First-principles data

Mn2ZnSn [Cmcm]; r2SCAN+rVV10; modulus of rigidity (G): 30 GPa; Young's modulus (Y): 80 GPa
Al2V3O6 [C2/m, monoclinic]; r2SCAN+U (remark: the magnetic order is undecided); maximum local magnetic moment: 2.07 Bohr magnetons; magnetization: 0.00 T; energy change from FM to the most stable non-FM ordering: -360 meV per magnetic atom
CrTa17N9 [Cm, monoclinic]; PBEsol+DMFT at 600 K, paramagnetic; instantaneous local moment (DFT+DMFT): 3.02 Bohr magnetons; long-lived local magnetic moment (DMFT): 2.54 Bohr magnetons; paramagnetic DMFT band gap: 0.0 eV
K3LiGe2Si2 [Pnma]; r²SCAN; theoretical energy gap: 1.73 eV
PtGaO2 [R-3m, rhombohedral]; r²SCAN; net magnetic moment μ: 0.00 Bohr magnetons per atom
BiIn2Se5 [C2/m, monoclinic], NSP calculation; r2SCAN+rVV10; V/N: 26.6 Å³ per atom
CdCr3S4 [Pmn21, orthorhombic]; r²SCAN; modulus of rigidity (G): 18 GPa; Young's modulus (Y): 47 GPa
MgZrN2 [I41/amd, tetragonal]; the RPA on formation and cohesion (on r2SCAN's orbitals); atomisation energy per atom within the random phase approximation (RPA): 5.74 eV per atom
RhOCl [F-43m, cubic]; r²SCAN; net magnetic moment μ: 0.00 Bohr magnetons per atom
Cr2Se2IBr [P3m1, trigonal]; r2SCAN+rVV10 (remark: the magnetic order is undecided); net magnetic moment μ: 1.00 Bohr magnetons per atom
Cu3O4 [P21/c]; r²SCAN; modulus of rigidity (G): 49 GPa; Young's modulus (Y): 127 GPa
Ti2CrSn4 [P4/mmm, tetragonal]; r²SCAN; net magnetic moment μ: 0.67 Bohr magnetons per atom
CrCoIrPdPtZn3 [P4mm, tetragonal]; r²SCAN; formation enthalpy: -0.32 eV per atom
SrCuAsF7 [P21/c]; r²SCAN; mass per unit volume: 3.79 g cm⁻³; signed distance to the hull of all other phases (positive above): 28 meV atom⁻¹; crystal binding energy relative to isolated atoms: 4.18 eV per atom
K2Pt3TiCl12 [P-1], (01-2) surface; r²SCAN; specific surface energy: 0.06 J m⁻²
KU2O6 [P4mm]; harmonic phonons (r2SCAN+U, with PBEsol+U's Born charges); lowest ω_opt(Γ) (r2SCAN+U, < 0 if imaginary): 66 1/cm; highest Γ-point phonon frequency without LO-TO splitting (r2SCAN+U): 753 1/cm; r2SCAN+U frequency of the lowest cell-doubling zone-boundary phonon (imaginary modes listed as negative): -137 1/cm; frequency of the most unstable phonon mode from r²SCAN+U (negative, or 0 if all modes are stable): -137 1/cm; phonon ω_max (r2SCAN+U): 839 1/cm
Ba2ScCrN4 [P-1]; r²SCAN; formation enthalpy: -1.22 eV per atom
Be4Sn5As4 [F-43m, cubic]; r²SCAN; V/N: 76.3 Å³ per atom
Co4Ga [I4/m, tetragonal], double counting: fixed, bands: pbesol, kelvin: 600; PBEsol+DMFT at 600 K with a fixed double counting, paramagnetic; paramagnetic DMFT band gap: 0.0 eV; DMFT mass renormalization: 2.09; Sommerfeld coefficient γ per formula unit from DMFT: 59.2 mJ/(mol K²); largest long-lived local moment of the paramagnet along a single axis from dynamical mean-field theory: 0.67 Bohr magnetons; largest equal-time local moment along one axis in DMFT: 1.57 Bohr magnetons
Fe2PdS4 [Cmmm, orthorhombic]; r2SCAN+rVV10; formation enthalpy: -0.43 eV per atom
Y3SbO6 [I213, cubic]; r²SCAN; mass per unit volume: 5.30 g cm⁻³; signed distance to the hull of all other phases (positive above): 128 meV atom⁻¹; crystal binding energy relative to isolated atoms: 6.37 eV per atom
ScHf7NiPd9Sn8 [R3m, rhombohedral]; r²SCAN; net magnetic moment μ: 0.03 Bohr magnetons per atom
Al2Mo4O9 [P-3c1, trigonal]; r2SCAN+U; maximum local magnetic moment: 1.66 Bohr magnetons; magnetization: 0.00 T
LiFeAlH6 [P312]; r²SCAN; bulk modulus B0: 36 GPa
Ni5Zn [Pmmn, orthorhombic]; r²SCAN; modulus of rigidity (G): 80 GPa; Young's modulus (Y): 212 GPa
Be2InSi2N5 [P63mc]; r²SCAN; V/N: 9.6 Å³ per atom
Hg2Cd3SeS4 [I-4m2, tetragonal]; r2SCAN+rVV10; formation enthalpy: -0.55 eV per atom
Ca3HfO5 [P-1, triclinic], NSP calculation; r²SCAN; mass per unit volume: 4.90 g cm⁻³; crystal binding energy relative to isolated atoms: 6.35 eV per atom
SrMgAsF [P4/nmm, tetragonal]; HSE; theoretical minimum direct band gap: 2.15 eV; theoretical Eg^SOC: 2.05 eV
ZrReO4 [I41md]; r²SCAN; maximum local magnetic moment: 1.34 Bohr magnetons; magnetization: 0.00 T; energy change from FM to the most stable non-FM ordering: -154 meV per magnetic atom
Lu3Co13B2 [Cmmm, orthorhombic]; r²SCAN; formation enthalpy: -0.19 eV per atom
Be3Al2C3 [R-3m, rhombohedral]; r²SCAN; formation enthalpy: -0.21 eV per atom